transition-state theory on r2SCAN+rVV10 predicts that the reaction [C2H5O]* + Mo(cht)(CO)3 → [C2H5O]Mo(cht)(CO)2* + CO (Mo(cht)(CO)3 = tricarbonyl(cycloheptatriene)molybdenum) at a full inhibitor layer of ethanol (bound by EtOH → C2H5O* + ½ H2; 5.9 per nm²), less one molecule per cell, on pristine Mo(110) (1.54 nm² cell, gas at 10 Pa) (remark: not checked against measurements; from a constrained structure, not a true saddle; the reference layer relaxed to a lower form; the separated products may be too high; the top may be a constrained point on the way into the layer; with estimated vibrations) has a log₁₀ of the net reaction rate per surface site (s⁻¹) at 150 °C, side reactions ignored of -11.7, a log₁₀ of the net reaction rate per surface site (s⁻¹) at 250 °C, side reactions ignored of -10.2 and a log₁₀ of the net reaction rate per surface site (s⁻¹) at 350 °C, side reactions ignored of -9.2.
transition-state theory on optB88-vdW//r2SCAN+rVV10 gives the reaction O-H* + Mo(NMe2)4 → O-Mo(NMe2)3* + HNMe2 (Mo(NMe2)4 = tetrakis(dimethylamido)molybdenum) at a full inhibitor layer of acetylacetone (enol) (bound by Hacac + OH* → C5H7O2* + H2O; 3.6 per nm²) on amorphous Al2O3 surface bearing 7.2 OH groups per nm² (1.11 nm² cell, gas at 10 Pa) (remark: not checked against measurements; a surface atom is drawn up, over an unknown barrier; an unconfirmed saddle; one patch of a glass that a learned potential made; the slab has a lower form; with estimated vibrations) a log₁₀ of the net reaction rate per surface site (s⁻¹) at 150 °C, side reactions ignored of -31.2, a log₁₀ of the net reaction rate per surface site (s⁻¹) at 250 °C, side reactions ignored of -26.3 and a log₁₀ of the net reaction rate per surface site (s⁻¹) at 350 °C, side reactions ignored of -22.9.
transition-state theory on rev-vdW-DF2//r2SCAN+rVV10 predicts that the reaction [C2H3O2]* + MoCl5 → Cl* + [C2H3O2]MoCl4 at a full inhibitor layer of acetic acid (bound by AcOH + OH* → C2H3O2* + H2O; 3.4 per nm²) on amorphous SiO2 surface bearing 4.1 OH groups per nm² (1.45 nm² cell, gas at 10 Pa) (remark: not checked against measurements; from a constrained structure, not a true saddle; one patch of a glass that a learned potential made; the slab has a lower form; with estimated vibrations) has a log₁₀ of the net reaction rate per surface site (s⁻¹) at 250 °C, side reactions ignored of -8.9, a log₁₀ of the net reaction rate per surface site (s⁻¹) at 400 °C, side reactions ignored of -7.0 and a log₁₀ of the net reaction rate per surface site (s⁻¹) at 550 °C, side reactions ignored of -5.8.
transition-state theory on optB88-vdW//r2SCAN+rVV10 predicts that the reaction Ru(tmm)(CO)3 → Ru(CO)3* + tmm* (Ru(tmm)(CO)3 = tricarbonyl(trimethylenemethane)ruthenium) at a full inhibitor layer of CF3COOH (bound by CF3COOH → C2O2F3* + ½ H2; 6.1 per nm²) on pristine Cu(111) (1.48 nm² cell, gas at 10 Pa) (remark: not checked against measurements; a surface atom is drawn up, over an unknown barrier; from a constrained structure, not a true saddle; the final products' energy is unknown; with estimated vibrations) has a log₁₀ of the net reaction rate per surface site (s⁻¹) at 150 °C, side reactions ignored of -32.0, a log₁₀ of the net reaction rate per surface site (s⁻¹) at 250 °C, side reactions ignored of -26.0 and a log₁₀ of the net reaction rate per surface site (s⁻¹) at 350 °C, side reactions ignored of -21.8.
transition-state theory on r2SCAN+rVV10 predicts that the reaction [C5HF6O2]* + HfCp(NMe2)3 → NMe2* + [C5HF6O2]Hf(C5H5)(NMe2)2 (HfCp(NMe2)3 = (cyclopentadienyl)tris(dimethylamido)hafnium) at a full inhibitor layer of hexafluoroacetylacetone (enol) (bound by Hhfac + NH2* → C5HO2F6* + NH3; 1.7 per nm²), less one molecule per cell, on amorphous Si3N4 with 4.3 NH2 and 4.3 NH per nm² (1.16 nm² cell, gas at 10 Pa) (remark: not checked against measurements; a higher saddle may lie on the way; from a constrained structure, not a true saddle; its edge-sharing tetrahedra may be unusually reactive; one patch of a glass that a learned potential made; other bonds change too; the slab has a lower form; with estimated vibrations) has a log₁₀ of the net reaction rate per surface site (s⁻¹) at 150 °C, side reactions ignored of -17.9, a log₁₀ of the net reaction rate per surface site (s⁻¹) at 250 °C, side reactions ignored of -15.3 and a log₁₀ of the net reaction rate per surface site (s⁻¹) at 350 °C, side reactions ignored of -13.5.
transition-state theory on optB88-vdW//r2SCAN+rVV10 gives the reaction [C6H6N]* + MoO2Cl2 → Cl* + [C6H6N]MoO2Cl at a full inhibitor layer of aniline (bound by aniline → C6H6N* + ½ H2; 4.5 per nm²) on pristine TiN(100) (1.78 nm² cell, gas at 10 Pa) (remark: not checked against measurements; from a constrained structure, not a true saddle; in the adsorbed product the ligand only bridges to the surface; its electronic state is in doubt; the top may be a constrained point on the way into the layer; with estimated vibrations) a log₁₀ of the net reaction rate per surface site (s⁻¹) at 250 °C, side reactions ignored of -12.5, a log₁₀ of the net reaction rate per surface site (s⁻¹) at 400 °C, side reactions ignored of -9.8 and a log₁₀ of the net reaction rate per surface site (s⁻¹) at 550 °C, side reactions ignored of -8.1.
transition-state theory on r2SCAN+rVV10 gives the reaction C4H9S* + H2 → BuSH + H* at a full inhibitor layer of butanethiol (bound by BuSH + OH* → C4H9S* + H2O; 3.3 per nm²) on amorphous HfO2 surface bearing 6.7 OH groups per nm² (1.19 nm² cell, gas at 10 Pa) (remark: this method missed its lab check on layers' densities and losses; one patch of a glass that a learned potential made) a log₁₀ of the net reaction rate per surface site (s⁻¹) at 150 °C, side reactions ignored of -19.4, a log₁₀ of the net reaction rate per surface site (s⁻¹) at 250 °C, side reactions ignored of -15.2, a log₁₀ of the net reaction rate per surface site (s⁻¹) at 350 °C, side reactions ignored of -12.3 and a log₁₀ of the net reaction rate per surface site (s⁻¹) at 450 °C, side reactions ignored of -10.2.
transition-state theory on rev-vdW-DF2//r2SCAN+rVV10 gives the reaction O-H* + Hf(NMe2)4 → O-Hf(NMe2)3* + HNMe2 (Hf(NMe2)4 = tetrakis(dimethylamido)hafnium) at a full inhibitor layer of trimethoxy(propyl)silane (bound by Si(nPr)(OMe)3 + H* → SiC5H13O2* + CH4O; 2.0 per nm²) on amorphous WO3, OH coverage 4.1 nm⁻² (native WOx model) (1.46 nm² cell, gas at 10 Pa) (remark: not checked against measurements; from a constrained structure, not a true saddle; its electronic state is in doubt; one patch of a glass that a learned potential made; with estimated vibrations) a log₁₀ of the net reaction rate per surface site (s⁻¹) at 150 °C, side reactions ignored of -16.1, a log₁₀ of the net reaction rate per surface site (s⁻¹) at 250 °C, side reactions ignored of -14.1 and a log₁₀ of the net reaction rate per surface site (s⁻¹) at 350 °C, side reactions ignored of -12.6.
transition-state theory on r2SCAN+rVV10 predicts that the reaction MoCl5 → MoCl4* + Cl* at a full inhibitor layer of p-toluidine (bound by toluidine → C7H8N* + ½ H2; 2.0 per nm²) on bare W(110) (1.48 nm² cell, gas at 10 Pa) (remark: not checked against measurements; each molecule is taken to wait as the bound ion; the adsorbed precursor is ionized, so this holds only at about one per cell; the inhibitors move aside, over an unknown barrier; the product can fall back, so it assumes a further step that takes 1 s; with estimated vibrations) has a log₁₀ of the net reaction rate per surface site (s⁻¹) at 250 °C, side reactions ignored of -18.6, a log₁₀ of the net reaction rate per surface site (s⁻¹) at 400 °C, side reactions ignored of -14.6 and a log₁₀ of the net reaction rate per surface site (s⁻¹) at 550 °C, side reactions ignored of -12.1.
transition-state theory on optB88-vdW//r2SCAN+rVV10 predicts that the reaction HfI4 → HfI3* + I* at a full inhibitor layer of (dimethylamino)trimethylsilane (bound by SiMe3(NMe2) → SiC5H14N* + ½ H2; 1.9 per nm²) on pristine Ru(0001) (1.57 nm² cell, gas at 10 Pa) (remark: not checked against measurements; from a constrained structure, not a true saddle; other bonds change too; the inhibitors move aside, over an unknown barrier; the top may be a constrained point on the way into the layer; with estimated vibrations) has a log₁₀ of the net reaction rate per surface site (s⁻¹) at 150 °C, side reactions ignored of 3.4, a log₁₀ of the net reaction rate per surface site (s⁻¹) at 250 °C, side reactions ignored of 2.6 and a log₁₀ of the net reaction rate per surface site (s⁻¹) at 350 °C, side reactions ignored of 2.1.
transition-state theory on r2SCAN+rVV10 gives the reaction Mo(MeCp)(CO)2(NO) → C8H6MoNO3* + H* (by C-H scission; Mo(MeCp)(CO)2(NO) = dicarbonyl(methylcyclopentadienyl)(nitrosyl)molybdenum) on Cu2O(100) with 5.6×10¹⁴ cm⁻² bridging OH (copper native oxide model) (1.43 nm² cell, gas at 10 Pa) (remark: this method missed its lab check on sticking probabilities; a by-product's leaving isn't counted; a lower path may exist; the product can fall back, so it assumes a further step that takes 1 s; with estimated vibrations) a log₁₀ of the net reaction rate per surface site (s⁻¹) at 150 °C, side reactions ignored of -10.4, a log₁₀ of the net reaction rate per surface site (s⁻¹) at 250 °C, side reactions ignored of -11.1, a log₁₀ of the net reaction rate per surface site (s⁻¹) at 350 °C, side reactions ignored of -11.7 and a log₁₀ of the net reaction rate per surface site (s⁻¹) at 450 °C, side reactions ignored of -12.1.
transition-state theory on r2SCAN+rVV10 gives the reaction Si2H6 → SiH3* + SiH3* on adsorbate-free Si0.5Ge0.5(100) with p(2×2) dimer buckling (1.22 nm² cell, gas at 10 Pa) (remark: this method missed its lab check on sticking probabilities; a lower path may exist; one random arrangement of the alloy; with estimated vibrations) a log₁₀ of the net reaction rate per surface site (s⁻¹) at 150 °C, side reactions ignored of -1.4, a log₁₀ of the net reaction rate per surface site (s⁻¹) at 250 °C, side reactions ignored of -1.2, a log₁₀ of the net reaction rate per surface site (s⁻¹) at 350 °C, side reactions ignored of -1.1 and a log₁₀ of the net reaction rate per surface site (s⁻¹) at 450 °C, side reactions ignored of -0.9.